DFT results

compound, case, theory, remark, result
α-cristobalite SiO₂(101) with single silanols (one OH per surface Si) at 4.9 per nm², "reaction O-Mg(C5H5)* + NH3 → O-Mg(NH2)* + CpH (co-reactant's ligand exchange; following O-H* + MgCp2 → O-Mg(C5H5)* + CpH; the grafted Mg is bonded to one O and one OH of the surface), 1.63 nm² cell", r2SCAN+rVV10, -, "H-C distance at the transition state (a bond that the reaction forms) 1.29 Å; Mg-N distance at the transition state (a bond that the reaction forms) 2.02 Å; N-H distance at the transition state (a bond that the reaction breaks) 1.54 Å; Mg-C distance at the transition state (a bond that the reaction breaks, shortest of 5) 2.46 Å; Mg-C distance at the transition state (a bond that the reaction breaks, longest of 5) 3.37 Å; lower bound on the transition state's imaginary frequency 720 cm-1"
initially clean a-InGaZnO₄ after O → 2 Br exchange at 6.0 O sites per nm², 1.16 nm² cell, HSE06//r2SCAN+rVV10, "a rebuilt layer, which a real surface needn't reach; one patch of a glass that a learned potential made", highest occupied level of the slab's upper half (relative to vacuum) -8.04 eV; lowest unoccupied level of the slab's upper half (relative to vacuum) -4.18 eV